Simulation summary

Q: What does ωB97M-V//ωB97X-D3(BJ) give for the gas-phase dissociative electron attachment e⁻ + InMe2(nPr) → InMe2 + nPr⁻ (remark: not checked against measurements)?
A: The thermochemical threshold energy at 0 K is 2.62 eV.

Q: What does ωB97M-V//ωB97X-D3(BJ) give for the gas-phase dissociative ionization e⁻ + ZnEt(NCO) → Zn(NCO)⁺ + C2H5 + 2 e⁻ (remark: not checked against measurements)?
A: The thermochemical threshold energy at 0 K is 11.95 eV.

Task: estimate the r2SCAN-D4//ωB97X-D3(BJ) result for the gas-phase DI channel e⁻ + TeO₂F → 2e⁻ + TeO₂⁺ + F (remark: not checked against measurements).
Answer: thermochemical threshold energy at 0 K 13.27 eV

Q: What does ωB97M-V//ωB97X-D3(BJ) give for the gas-phase dissociative ionization e⁻ + W(iPr)F5 → W(iPr)F4⁺ + F + 2 e⁻ (remark: not checked against measurements)?
A: The thermochemical threshold energy at 0 K is 12.31 eV.

Task: estimate the ωB97M-V//ωB97X-D3(BJ) result for the gas-phase ion-pair formation e⁻ + InCl3(NH3) → InCl3⁻ + NH3⁺ + e⁻ (remark: not checked against measurements).
Answer: thermochemical threshold energy at 0 K 8.93 eV

Task: estimate the PBE0-D3(BJ)//ωB97X-D3(BJ) result for the electron-induced ion-pair dissociation of gaseous RuI(CO)₂ into CO⁺ and RuI(CO)⁻ (remark: not checked against measurements).
Answer: thermochemical threshold energy at 0 K 13.65 eV

Task: estimate the B2GP-PLYP-D3(BJ)//ωB97X-D3(BJ) result for the gas-phase dissociative ionization e⁻ + Ir(C5Me5)(CO) → Ir(C5Me5) + CO⁺ + 2 e⁻ (remark: not checked against measurements; a ground state's spin is unsure).
Answer: thermochemical threshold energy at 0 K 17.10 eV

Task: estimate the ωB97M-V//ωB97X-D3(BJ) result for the gas-phase dissociative ionization e⁻ + SiH(NMe2)2 → SiH(NMe2)⁺ + NMe2 + 2 e⁻ (remark: not checked against measurements).
Answer: thermochemical threshold energy at 0 K 10.17 eV